DFT results

SnRuSr2O6 (space group C2/m, no. 12), (100) in-plane biaxial strain of +1%
functional: PBE
volume: 13.4 Å³/atom